Simulation summary

## HfB2 (P6/mmm, #191), V_B–F complex, fluorine with 3 Hf and 4 B in its coordination shell
DFT-r2SCAN results
F vibrational energy ħω (lowest of three modes, frozen host lattice): 46 meV
intermediate ħω of the three localized F modes in a rigid host lattice: 71 meV
highest F vibrational frequency ħω in the rigid-lattice approximation: 71 meV

## Hf (P63/mmc), F migration by the interstitial mechanism, at the highest saddle for diffusion in three dimensions, F next to 3 Hf
DFT-r2SCAN results
lower vibrational energy ħω of F perpendicular to the migration path (host atoms fixed): 52 meV
energy ħω of the higher of the two F modes transverse to the diffusion path (frozen lattice): 54 meV